- YHBrI [P-3m1], sheet, 2 layers: r2SCAN+D3(BJ) ionization potential 6.50 eV
- NiCu2Al [I4/mmm, #139]: DFT-PBEsol volume 11.6 A^3/atom
- CuZn2Al [I4/mmm, #139], (100) surface plane, 7.5 Å slab: PET-OMAD-S (machine-learned potential) surface energy per unit area 1.19 J m-2
- CrRh3, (100)-oriented film, thickness ≈ 8 Å: DFT-r2SCAN (remark: doubtful) computed E_gap 0.00 eV
- Ni8Sb [I4/mmm, #139], (001) surface plane, 7.2 Å slab: DFT-PBEsol surface energy per unit area 2.20 J m-2
- Ti5Si3 [P63/mcm, #193]: DFT (LDA) density of states within about 0.4 eV of the Fermi energy 0.722 states/eV per atom
- Na3Ca3AlSb4 [P63mc, #186], Sc at the Ca position, 1 of 12 replaced: DFT-r2SCAN (remark: doubtful: the moment doesn't fit the electron count, so bands are partly filled on this k-mesh) total spin moment per cell 0.504 Bohr magnetons, largest on-site spin moment 0.372 Bohr magnetons
- Nb3Si2 [P4/mbm, #127], (101) surface plane, 9.3 Å slab: DFT-PBEsol density of states within about 0.2 eV of the Fermi energy 0.632 states/eV per atom